formula & space group & system & theory & result \\
\hline
silver(III) oxide & Fdd2, no. 43 & -0.5% axial strain in the [001] direction & DFT (PBEsol) & hole effective mass (harmonic mean over directions) 2.725 m0; strain energy E_s 0.017 meV atom⁻¹; uniaxial stress (tension positive) -0.204 GPa \\
HgTe3Zn2 & Imm2, no. 44 & - & Stillinger-Weber (force field) & lowest q = 0 optical phonon frequency ν_opt (minus sign if imaginary) 54.13 cm⁻¹ \\